bare C54-TiSi2(001), C atom (bonded to H and 2 C; 3.3 Å above the adsorbate-free surface's top heavy atom) of intact adsorbed pyridine, coverage 0.64 per nm² by r2SCAN ΔSCF on r2SCAN+rVV10 geometries (remark: its lab check passed, but had no case like this; the thin slab distorts; the surface is metastable, as it has a lower form) → C 1s BE (vs. EF, one-point calibration to experiment) 284.35 eV
pristine (010) facet of Pnma NiSi (smallest lattice constant b), C atom (bonded to 2 C and O, and to Si of the surface) of intact adsorbed acetylacetone (enol), surface coverage 0.89 nm⁻² by RPBE ΔSCF on r2SCAN+rVV10 geometries (remark: its lab check passed, but had no case like this; the thin slab distorts; the surface is metastable, as it has a lower form) → C 1s BE (vs. EF, one-point calibration to experiment) 286.03 eV
Ir(111)-(2×2) with 0.25 ML of O in fcc sites, C atom (bonded to H, O and 2 C) of intact adsorbed AlMe2(OiPr), surface coverage 0.98 nm⁻² by RPBE ΔSCF on r2SCAN+rVV10 geometries (remark: its lab check passed, but had no case like this; at best metastable, as a reacted form is lower) → C 1s BE (vs. EF, one-point calibration to experiment) 285.25 eV
hydroxylated α-cristobalite SiO2(101) (single silanols, 4.9 OH/nm²), C atom (in a molecule with no bond to the surface; bonded to 3 H and C; C-C 1.52 Å) of intact adsorbed Hf(NEtMe)4, surface coverage 0.61 nm⁻² by HSE06 ΔSCF on r2SCAN+rVV10 geometries (remark: its lab check passed, but had no case like this; at best metastable, as a reacted form is lower) → C 1s XPS binding energy referred to the vacuum level of the surface before adsorption and calibrated to a single measured peak 290.45 eV
clean c-TaN(100) with a distorted structure, C atom (in C6H15NSi; bonded to H, N and 2 C; one of 2 alike) of reacted SiH3(NiPr2) (split into C6H16NSi (on N and Ta) and H (on Ta)), surface coverage 0.65 nm⁻² by RPBE ΔSCF on r2SCAN+rVV10 geometries (remark: its lab check passed, but had no case like this; the thin slab distorts; the surface is metastable, as it has a lower form; the slab is probably too thin, so it may be 0.4 eV off; other products may be lower) → C 1s BE (vs. EF, one-point calibration to experiment) 286.32 eV
bare RuAl(110), C atom (in C10H9Ru; bonded to H, 2 C and Ru; one of 6 alike) of reacted RuCp2 (split into C10H9Ru (on Al and Ru) and H (on Ru)), coverage 1.00 per nm² by RPBE ΔSCF on r2SCAN+rVV10 geometries (remark: its lab check passed, but had no case like this; other products may be lower) → C 1s BE (vs. EF, one-point calibration to experiment) 284.64 eV
CoSi2(111) without adsorbates, its outer trilayer consisting of one Co plane between two Si planes, C atom (bonded to 2 O, and to Co of the surface) of intact adsorbed CO2, surface coverage 0.91 nm⁻² by RPBE ΔSCF on r2SCAN+rVV10 geometries (remark: its lab check passed, but had no case like this) → C 1s BE (vs. EF, one-point calibration to experiment) 286.49 eV
hydrogen-passivated Si(110) surface with one H per outermost Si atom, C atom (in CHF2; bonded to H and 2 F, and to Si of the surface) of reacted CF2 (turned into CHF2 (with H from the slab, on Si)), surface coverage 0.80 nm⁻² by PBEsol ΔSCF on r2SCAN+rVV10 geometries (remark: other products may be lower) → C 1s XPS binding energy referred to the vacuum level of the surface before adsorption and calibrated to a single measured peak 292.83 eV